DFT results

| Crystal | Space group | Method | Maximum Stoner product Iχ_0 |
|---|---|---|---|
| Sn6SbAs7 | R-3, no. 148 | linear response in LDA | 0.24 |
| Sc2HfTi6 | P6/mmm | linear response in LDA | 0.85 |
| ScTiNi2 | P4/mmm, no. 123 | linear response in LDA | 0.56 |
| V2Cr2SiB6 | Cmmm, no. 65 | linear response in LDA | 0.67 |